r2SCAN predicts that Zn5In2Te4Se4 (C2) has an energy of formation of -0.64 eV per atom.

HISS gives W₄Pt₅Cu (101) (P4/mmm) (10.8 Å film) (remark: doubtful: it includes the strain energy of another functional's geometry) a surface energy of 2.85 J/m².